{"formula": "otherwise H-saturated Si(001)(2×1) containing rebonded SB steps", "case": "reaction SiH2Cl2(g) → SiHCl2* + H* (dissociative adsorption) at two neighbouring rebonded atoms at a step's foot (bare Si and bare Si), 4.73 nm² cell", "xc": "rev-vdW-DF2//r2SCAN+rVV10", "remark": "r2SCAN+rVV10 missed its lab check on barriers; a barrierless path may exist", "activation barrier relative to the adsorbed state [eV]": -0.08, "apparent barrier referenced to separated reactants [eV]": -0.48, "reverse barrier [eV]": 2.17, "energetic span δE, max(E_j − E_i) with state j after state i [eV]": 0.00}
{"formula": "beta-trisilicon tetranitride", "case": "H in an interstitial position next to antisite Si on the N sublattice, in its lowest form at each charge", "xc": "HSE06", "remark": "the pair may not be bound; not checked against measurements", "algebraically smallest eigenvalue of P_ij, the elastic dipole tensor, in the +2 charge state with E_F at the valence-band edge (positive if the crystal expands) [eV]": 7.3, "middle of the three eigenvalues of the elastic dipole P, charge state q = +2, Fermi level pinned at the VBM, P > 0 for expansion [eV]": 38.7, "largest elastic dipole eigenvalue at charge +2, Fermi energy at the valence-band maximum (positive if the lattice expands) [eV]": 38.7}
{"formula": "gaseous GaCl2", "case": "name: gallium dichloride", "xc": "ωB97M-V//ωB97X-D3(BJ)", "Ga 4s character of the added electron's orbital in the geometry-optimised anion [%]": 43, "Cl 3p character of the added electron's orbital in the geometry-optimised anion [%]": 40, "Ga 4p character of the added electron's orbital in the geometry-optimised anion [%]": 14, "root-mean-square radius of the excess electron's orbital at the optimized anion geometry [Å]": 2.1}
{"formula": "clean Cu(100)", "case": "ordered monolayer of the thiol C12H23F3S (R-SH → RS* + ½ H2, R = 12,12,12-trifluorododecyl), 4.51 molecules per nm², 2 per cell", "xc": "rev-vdW-DF2", "remark": "not checked against measurements", "surface work function prior to functionalisation [eV]": 4.81}
{"formula": "O2/RhSi(011) (MnP-type, Si-terminated, axes b < a < c)", "xc": "optB88-vdW//rev-vdW-DF2", "remark": "the same calculation in rev-vdW-DF2 missed its lab check", "adsorption energy, with more negative values meaning stronger binding [eV]": -2.38, "formation energy referenced to gas-phase H2O and H2 [eV]": 2.38}
{"formula": "OH-terminated amorphous Al2O3 (7.2 OH nm⁻²)", "case": "reaction Hf(NEtMe)4 → Hf(NEtMe)3* + NEtMe* (Hf(NEtMe)4 = tetrakis(ethylmethylamido)hafnium), 2.22 nm² cell", "xc": "r2SCAN+rVV10", "remark": "not checked against measurements; one patch of a glass that a learned potential made; the slab has a lower form", "E(adsorbed products) − E(separated reactants), with the surface annealed [eV]": -1.42}
{"formula": "OH-terminated amorphous SiO2 (4.1 OH nm⁻²)", "case": "reaction [C11H19O2]* + HfCp(NMe2)3 → NMe2* + [C11H19O2]Hf(C5H5)(NMe2)2* (HfCp(NMe2)3 = (cyclopentadienyl)tris(dimethylamido)hafnium) at a full inhibitor layer of 2,2,6,6-tetramethyl-3,5-heptanedione (enol) (bound by Hthd + OH* → C11H19O2* + H2O; 1.4 per nm²), less one molecule per cell,, 1.45 nm² cell, gas at 10 Pa", "xc": "transition-state theory on optB88-vdW//r2SCAN+rVV10", "remark": "not checked against measurements; an unconfirmed saddle; one patch of a glass that a learned potential made; other bonds change too; the slab has a lower form; with estimated vibrations", "log10 of the net rate per site in s⁻¹ at 150 °C, ignoring competing reactions": -27.1, "log10 of the net rate per site in s⁻¹ at 250 °C, ignoring competing reactions": -22.8, "log10 of the net rate per site in s⁻¹ at 350 °C, ignoring competing reactions": -19.9}
{"formula": "interstitial N in a stack of monoclinic ZrO2(010) between TiN(001) electrodes with 5.5 extra O per nm²", "case": "0.7 Å from the electrode's outer plane at interface 1, 9.2×10¹³ per cm²", "xc": "LAK", "remark": "one site in one model; includes a wider rearrangement of the stack; another form of the defect shifts it differently; only its sign was checked against measurements", "change in the barrier to electrons at the gate electrode (positive when the effective work function goes up) [eV]": 0.11}
{"formula": "am-In2O3", "case": "In atom (bonded to 5 O; 2.78 Å from the defect) at interstitial H (charge +1; as a hydroxyl; nearest metals In at 2.5 Å, In at 2.6 Å, In at 2.7 Å, In at 2.8 Å and In at 3.0 Å)", "xc": "LAK on r2SCAN geometries", "remark": "such values missed their lab check, which had only other elements; a learned potential made the glass; the sign means little, as η is near 1", "¹¹⁵In nuclear quadrupole coupling constant (C_Q) [MHz]": 192}
{"formula": "gaseous GaOI", "case": "name: iodooxogallium", "xc": "binary-encounter-Bethe (BEB) theory on Hartree-Fock orbitals with an ωB97M-V threshold", "remark": "not checked against measurements", "total cross section for ionization by electron impact at 70 eV [Å²]": 9.14, "total cross section for ionization by electron impact at 100 eV [Å²]": 8.83, "total cross section for ionization by electron impact at 200 eV [Å²]": 7.07, "total cross section for ionization by electron impact at 500 eV [Å²]": 4.31, "total cross section for ionization by electron impact at 1000 eV [Å²]": 2.69}
{"formula": "P21/c ZrO2 doped with 6.25% Ge on cation sites, the dopants filling adjacent cation planes in turn perpendicular to the b axis of the polar phase", "case": "stress-free, Zr30Ge2O64 cell", "xc": "r2SCAN+rVV10", "remark": "not checked against measurements", "average high-frequency dielectric constant ε_∞": 4.82}
{"formula": "4H-carborundum", "sg": "P6_3mc", "case": "Si-site vacancy next to B replacing Si, on the hexagonal site of Si and the hexagonal site of Si, net spin 3 μB at charge -2 and 2 μB at charge -3, in a metastable form at charge -3", "xc": "HSE06", "remark": "the spin is unsure; the pair isn't bound at some charges", "total mass-weighted distortion ΔQ (-2/-3) [amu^½ Å]": 0.75, "largest atomic displacement between the -2 and -3 charge states [Å]": 0.06}
{"formula": "molybdenum", "sg": "Im-3m", "case": "substrate-free layer, 3 nm thick, parallel to the (100) plane, 19 atomic layers", "xc": "RPBE on rescaled r2SCAN geometries", "g(E_F), electronic density of states per atom at the Fermi level [states/(eV atom)]": 0.628}
{"formula": "a single Pt adatom on Ag(111)", "xc": "transition-state theory on RPBE with r2SCAN+rVV10's prefactor", "remark": "the same calculation in r2SCAN+rVV10 missed its lab check on barriers; only a scale, as the barrier is under 3 kT", "single-path hopping rate in the most favourable direction at 25 °C [s⁻¹]": 3.4e+11, "single-path hopping rate in the most favourable direction at 100 °C [s⁻¹]": 4.7e+11, "single-path hopping rate in the most favourable direction at 250 °C [s⁻¹]": 7e+11, "single-path hopping rate in the most favourable direction at 400 °C [s⁻¹]": 8.7e+11}
{"formula": "amorphous In-Ga-Zn oxide (In:Ga:Zn = 1:3:2)", "case": "O atom (neighbours Ga at 1.92 Å (which has 3 O), Zn at 2.01 Å (5 O), Zn at 2.07 Å (4 O), In at 2.26 Å (6 O); 3.02 Å from the defect) at an O vacancy holding one H (charge 0; as H on metal; the missing O was bonded to 1 In, 1 Ga and 1 Zn; nearest metals Zn at 1.8 Å, Ga at 1.8 Å, In at 2.5 Å, Ga at 3.1 Å and Zn at 3.2 Å)", "xc": "LAK on r2SCAN geometries", "remark": "a learned potential made the glass; this form is never the stable one in HSE06", "local s spin magnetization inside the PAW sphere [electrons]": 0.007, "spin-up minus spin-down p occupancy of the atom's PAW sphere [electrons]": 0.054}
{"formula": "a-InGaZnO4 at a low density of 5.53 g/cm³", "case": "O atom (neighbours Ga at 1.83 Å (which has 4 O), Ga at 1.88 Å (4 O), Zn at 2.07 Å (5 O); 3.77 Å from the defect) at an O vacancy (charge 0; the missing O was bonded to 1 In, 2 Ga and 1 Zn; nearest metals Zn at 1.5 Å, Ga at 1.7 Å, Ga at 2.3 Å, In at 2.4 Å and Ga at 3.7 Å)", "xc": "HSE06 ΔSCF on r2SCAN geometries", "remark": "not checked against measurements; a learned potential made the glass", "ΔE_B(O 1s) with respect to the pristine-film O average [eV]": 0.12}
{"formula": "wurtzite-structure Al0.67Sc0.33N with 8.33% of its cation sites occupied by Y", "case": "(0001) film at -3% biaxial strain, one quasi-random Al28Sc16Y4N48 cell", "xc": "r2SCAN", "remark": "not checked against measurements", "piezoelectrically stiffened longitudinal sound velocity along the c axis [km/s]": 8.80}
{"formula": "bare Si0.5Ge0.5(100), with buckled dimers (p(2×2))", "case": "reaction SiHCl3 → SiHCl2* + Cl*, 1.22 nm² cell", "xc": "rev-vdW-DF2//r2SCAN+rVV10", "remark": "r2SCAN+rVV10 missed its lab check on barriers; a lower path may exist; one random arrangement of the alloy", "activation energy from the adsorbed state [eV]": 0.35, "transition-state energy referenced to the reactants at infinite separation [eV]": -0.05}
{"formula": "perovskite SrTiO3 with 1 Mg for Ti and 2 Nb for Ti in 8 formula units", "case": "lowest arrangement found, stress-free, space group P1, pseudocubic axes a ≤ b ≤ c", "xc": "LDA", "remark": "not checked against measurements", "lattice parameter a [Å]": 3.866, "lattice parameter b [Å]": 3.866, "lattice parameter c [Å]": 3.931, "V per formula unit [Å3]": 58.76, "mean interoctahedral B–X–B bond angle [°]": 169.2}
{"formula": "non-crystalline In-Ga oxide of metal composition In:Ga = 1:1", "case": "O atom (bonded to 1 In and 2 Ga; 3.58 Å from the defect) at interstitial H (charge -1; as H on metal; nearest metals Ga at 1.7 Å, In at 2.0 Å, Ga at 2.7 Å, In at 3.3 Å and In at 3.3 Å)", "xc": "HSE06 on r2SCAN geometries", "remark": "such values missed their lab check; a learned potential made the glass; usually not the lowest form at this charge", "nuclear quadrupole coupling constant C_Q of ¹⁷O [MHz]": 4.73}
{"formula": "clean Ru(0001)", "case": "reaction RuCp2 → C10H9Ru* + H* (by C-H scission; RuCp2 = bis(cyclopentadienyl)ruthenium) at a full inhibitor layer of ethanol (bound by EtOH → C2H5O* + ½ H2; 5.7 per nm²), less one molecule per cell,, 1.57 nm² cell, gas at 10 Pa", "xc": "transition-state theory on r2SCAN+rVV10", "remark": "not checked against measurements; from a constrained structure, not a true saddle; the inhibitors move aside, over an unknown barrier; the top may be a constrained point on the way into the layer; with estimated vibrations", "activation energy of the reaction from the adsorbed state, from the local Arrhenius slope at 250 °C [eV]": 0.27, "log10 of the prefactor of the reaction from the adsorbed state in s⁻¹ at 250 °C": 12.1, "lg(k/s⁻¹) for the reaction starting from the adsorbed state, 250 °C": 9.5, "log k_b (base 10, backward reaction, s⁻¹) at 250 °C": 10.7, "log10 of the reactive uptake coefficient at 250 °C": -1.6}
{"formula": "gaseous NbCl4(NHMe)", "case": "name: tetrachloro(methylamido)niobium", "xc": "PBE0-D3(BJ)//ωB97X-D3(BJ)", "remark": "not checked against measurements; the ion is at best metastable", "adiabatic ionization energy [eV]": 8.67}
{"formula": "first intermediate (IM1) of the aqueous Si(OH)F2-OSiH3 + HF reaction (Si–O cleavage, SiO2 cluster model)", "case": "3 further explicit waters, etchant at 1 mol/L, associative path; at this point: adduct", "xc": "ωB97M-V/SMD//B3LYP-D4", "Si-O WBO (bond to leaving group)": 0.65, "IAO charge on the central Si atom [e]": 2.00, "IAO-derived partial atomic charge on the O being displaced [e]": -1.01}
{"formula": "Be-doped InAs (F-43m, 5.6×10²⁰ cm⁻³, 3.12% of In sites substituted)", "case": "periodic array of neutral dopants, at the undoped r2SCAN+rVV10 lattice, no spin-orbit coupling", "xc": "LAK on r2SCAN geometries", "remark": "not checked against measurements", "impurity scattering potential for holes (rms matrix element times cell volume) at q = 0.52 Å⁻¹ and 0.24 eV from the valence band edge [eV Å³]": 37}
{"formula": "the reaction C2H4* + O* → CH2CH* + OH* on Ir(211)", "xc": "optB88-vdW//rev-vdW-DF2", "remark": "the same calculation in rev-vdW-DF2 missed its lab check", "activation barrier from reactants adsorbed at infinite separation [eV]": 1.79}
{"formula": "aqueous-phase scission of the silicon–oxygen bond in Si(OH)F2-OSiH3 (a molecular model for SiO2) by HCl", "case": "3 further explicit waters, etchant at 1 mol/L, its parts already together, associative path", "xc": "DLPNO-CCSD(T)/CBS//B3LYP-D4 plus ωB97M-V/SMD solvation", "remark": "this method missed its lab check; the change with temperature is unreliable", "log10(k_Eyring/s⁻¹) per bond at 80 °C with 1 mol/L pre-associated etchant": -0.9}
{"formula": "monoclinic hafnium dioxide", "case": "P replacing Hf, charge 0, spin 1/2, about C1 symmetry, nucleus: P with 3 O at 1.57 to 1.59 Å, part of the defect and with the most spin", "xc": "PBEsol on HSE06 geometries", "remark": "this charge is never the stable one", "spin-up minus spin-down electron count in the atom's Voronoi cell [electrons]": 0.511}
{"formula": "monoclinic HfO2(010) between TiN(001) electrodes with 3.7 more O per nm²", "case": "O atom (bonded to 1 Nb at 1.94 Å and 2 Hf at 2.05 to 2.24 Å; bonded to the added Nb; 4.3 Å into the monoclinic HfO2(010) from the electrode's outer plane) at Nb on Hf's site (2.9 Å into the monoclinic HfO2(010) from the electrode's outer plane) in a stack", "xc": "LAK ΔSCF on r2SCAN geometries", "remark": "atoms' shifts narrowly missed their lab check; one small model of the interface", "ΔBE (O 1s, same atom, with defect minus without) [eV]": -0.05}
{"formula": "SiH4* on Si-terminated C54-TiSi2(111) with 4.4 preadsorbed CH3CH(CH3)O* per nm²", "case": "1.36 nm² cell", "xc": "rev-vdW-DF2", "remark": "the search may have missed a lower arrangement of the layer; a rough estimate, and no saddle", "penetration energy of the molecule through the preadsorbed layer vs. gas phase [eV]": 0.42}
{"formula": "loss of F⁻ from SiFCl2Br on gas-phase electron attachment to leave neutral SiCl2Br", "xc": "PBE0-D3(BJ)//ωB97X-D3(BJ)", "remark": "not checked against measurements", "thermochemical threshold at 0 K [eV]": 3.03}
{"formula": "adsorbed CHCHCHCC on Al-terminated RuAl(100) carrying 5.6 pre-adsorbed Cl per nm²", "case": "1.07 nm² cell", "xc": "optB88-vdW//rev-vdW-DF2", "remark": "the same calculation in rev-vdW-DF2 missed its lab check on clean surfaces; the surface itself rearranges; the search may have missed a lower arrangement of the layer", "formation energy referenced to gas-phase CH4 and H2 [eV]": 6.77, "adsorption energy penalty vs. the clean surface (positive = weaker binding) [eV]": 0.09}
{"formula": "dissociation of adsorbed Ta(NH2)(HI)I2 to adsorbed Ta(NH2)I2 and HI on N-terminated ε-TaN(10-11)", "xc": "harmonic transition-state theory on RPBE//rev-vdW-DF2", "remark": "the saddle is mainly another motion than the bond's breaking; further bonds break past the saddle", "log10 k_fwd (s⁻¹) at 200 °C": 11.7, "log10 k_fwd (s⁻¹) at 300 °C": 11.9, "log10 k_fwd (s⁻¹) at 400 °C": 12.0, "log10 of the site-normalized backward rate constant in s⁻¹ at unit coverages, 300 °C": 5.7}